Simulation summary

clean RuAl(110), C atom (in C10H9Co2O4; bonded to O and Co, and to 2 Ru and Al of the surface) of reacted dicobalt hexacarbonyl tert-butylacetylene (split into C10H9Co2O4 (on Al and Ru), 2 × CO (on Ru) and H (on Ru)), coverage 1.00 per nm² / r2SCAN+rVV10 (remark: other products may be lower) / internuclear distance of the carbon-oxygen bond: 1.23 angstrom / internuclear distance of the carbon-cobalt bond: 1.87 angstrom / minimum C–Ru bond distance to the substrate: 2.06 angstrom / d_max(C–Ru_surf): 2.32 angstrom / adsorbate–substrate bond distance d(C–Al): 2.35 angstrom / height above the topmost non-hydrogen atom of the adsorbate-free surface: 1.6 angstrom